Computed values

Calculations on a Si substitutional on Al (Si_Al) in yttrium dialuminide (Fd-3m, cubic) (1 of 16 replaced) with DFT (LDA) yield a density of states within about 0.4 eV of the Fermi level of 0.473 states/eV per atom.
Calculations on a neutral Sn interstitial in Cd2SnSe3 (P-3m1) (24-atom cell) with DFT (LDA) yield a density of states within about 0.4 eV of the Fermi level of 0.242 states/eV per atom.
Calculations on Ga4In2PSb5 (Pm, monoclinic) with DFT-r2SCAN yield a density of states within about 0.4 eV of the Fermi level of 0.056 states/eV per atom.
With DFT (LDA), we obtain for FeCo5 (P-6m2) a density of states within about 0.4 eV of the Fermi level of 1.339 states/eV per atom, a spin polarisation near the Fermi level of -8.58 % and a largest spin moment on one atom of 1.628 μB.
With DFT-r2SCAN, we obtain for Ga substituting for Sn (site 3 of 3) in Ge5Sn3 (Pm) (16.7% Ga) a density of states within about 0.4 eV of the Fermi level of 0.150 states/eV per atom.
Calculations on a neutral Pt vacancy (10-fold site) in NbPt2Si3 (Pmc21) (24-atom cell) with DFT-r2SCAN yield a density of states within about 0.4 eV of the Fermi level of 0.341 states/eV per atom.
Calculations on TiHf2C3 (P-3m1, trigonal) with optB88-vdW yield a density of states within about 0.4 eV of the Fermi level of 0.151 states/eV per atom.
Calculations on Si3C (Imm2, orthorhombic) with DFT-PBEsol yield a density of states within about 0.4 eV of the Fermi level of 0.154 states/eV per atom.
With DFT-PBEsol, we obtain for a neutral missing Ba atom (v_Ba) in 2H-barium cobaltite (supercell of 30 atoms) a density of states within about 0.4 eV of the Fermi level of 0.433 states/eV per atom, a spin polarisation near the Fermi level of -64.77 %, a net spin moment of the cell of 8.001 μB and a largest spin moment on one atom of 0.946 μB.
With DFT-r2SCAN, we obtain for an Ag substitutional on Pd (Ag_Pd) in palladium silicide (Fm-3m, cubic) (1 of 16 replaced) (remark: doubtful: the average over energy may be far from the value at the Fermi level itself, and can even change the other way) a density of states within about 0.4 eV of the Fermi level of 0.460 states/eV per atom.
Calculations on an Ag substitutional on Cu (Ag_Cu) in copper dialuminide (P-3m1, trigonal) (1 of 9 replaced) with PBE+D3(BJ) (remark: doubtful) yield a density of states within about 0.4 eV of the Fermi level of 0.253 states/eV per atom.
With rSCAN, we obtain for Ni2CoSi3Ge3 (Imm2, orthorhombic) a density of states within about 0.4 eV of the Fermi level of 0.242 states/eV per atom.
With optB88-vdW, we obtain for MoTa3Se8 (P1, triclinic) (remark: doubtful) a density of states within about 0.4 eV of the Fermi level of 0.576 states/eV per atom.
With DFT-r2SCAN, we obtain for B substituting for N (site 3 of 4) in WMoN2 (P3m1) (6.25% B) a density of states within about 0.4 eV of the Fermi level of 0.334 states/eV per atom.
Calculations on a Fe substitutional on Mn (Fe_Mn) in MnInH3 (R3m, rhombohedral) (25% Fe-doped) with DFT (LDA) yield a density of states within about 0.4 eV of the Fermi level of 0.421 states/eV per atom, a spin polarisation near the Fermi level of -23.02 %, a net spin moment of the cell of 2.17 μB and a largest spin moment on one atom of 0.748 μB.
Calculations on a neutral C antisite on the N site (C_N) (site 3 of 3) in Hf8C3N5 (P-1, triclinic) (supercell of 32 atoms) with DFT-PBEsol yield a density of states within about 0.4 eV of the Fermi level of 0.284 states/eV per atom.